compound	space group	case	observed	method	calculated bandgap [eV]
BaMgSiSn2	I-4m2	on the lattice of BaMgGaSn2	-	TASK	0.00
PtZr₃Se₈	P3̄m1, trigonal	-	-	r2SCAN+D3(BJ)	0.27
aluminum nitride	F4̄3m, cubic	-	band gap 5.34 eV (zincblende)	revM06	6.36
Sn₂Ag	C2/m, monoclinic	-	-	hybrid DFT (HSE06)	0.00
GaInZn₂Sr	I4mm, tetragonal	-	-	optB88-vdW	0.00
Hg₃MgTe₄	P4̄m2, tetragonal	-	-	hybrid DFT (HSE06)	0.60
AuCs₅O₂Se	P4/mmm, tetragonal	-	-	hybrid DFT (HSE06)	2.29
ZnCuPtHf	F4̄3m, cubic	-	-	optB88-vdW	0.00
ZrHf₃O₈	P4̄m2, tetragonal	-1.5% biaxial strain in the (100) plane	-	PBE0-1/3	7.54
ZnPbBr4	P2/m	-	-	DFT (LDA)	2.13
InAl₃PAsSb₂	Cm, monoclinic	-	-	DFT (PBEsol)	0.48
AlPdTiLi	F4̄3m, cubic	on the lattice of LiZrPdAl	-	DFT (r2SCAN)	0.71
Ga₄In₂NP₄As	P1, triclinic	+1% biaxial strain in the (100) plane	-	DD-RSH-CAM	0.89
sodium carbide	P6̄2m, hexagonal	-	-	DD-PBE0	6.08
GaCuCaSr	Amm2, orthorhombic	on the lattice of SrCaPdGa	-	AM05	0.00
CdZn3SSe3	Cm	-	-	hybrid DFT (HSE06)	2.14